Calculated properties

At the PBEsol level, an As dopant on a Ge site in Si2CGe [P3m1] (sublattice concentration 1/9) shows a DOS near E_F (about ±0.4 eV) of 0.243 states/eV per atom.
According to PBEsol, In3GaP4 [P-43m] has a unit-cell parameter a of 5.767 Å, a mass per unit volume of 4.658 g/cc, an average nearest-neighbor distance ⟨d_NN⟩ of 2.443 Å and a mean bond length at the In site for 4-fold coordination of 2.536 Å.